Simulation summary

| Compound | Case | Functional | Remark | Result |
|---|---|---|---|---|
| NH2/NH-terminated amorphous Si3N4 (4.3 NH2/nm², 4.3 NH/nm²) | reaction [C2H3O2]* + Ti(NMe2)4 → NMe2* + [C2H3O2]Ti(NMe2)3 (Ti(NMe2)4 = tetrakis(dimethylamido)titanium) at a full inhibitor layer of acetic acid (bound by AcOH + NH2* → C2H3O2* + NH3; 4.3 per nm²), in-plane cell area 1.16 nm², pressure of the gas 10 Pa | transition-state theory on rev-vdW-DF2//r2SCAN+rVV10 | not checked against measurements; its edge-sharing tetrahedra may be unusually reactive; one patch of a glass that a learned potential made; the slab has a lower form; with estimated vibrations | log10 of the site-normalized net reaction rate in s⁻¹ at 150 °C, with competing channels neglected -33.3; log10 of the site-normalized net reaction rate in s⁻¹ at 250 °C, with competing channels neglected -27.9; log10 of the site-normalized net reaction rate in s⁻¹ at 350 °C, with competing channels neglected -24.1 |
| SiH3(NMe2) adsorbed on Si(100)-(2×1), with one H on each dimer atom | molecular adsorbate, areal density 0.85 nm⁻² | ωB97M-V//r2SCAN+rVV10 | not checked against measurements | ΔE_ads (negative means binding) -0.46 eV |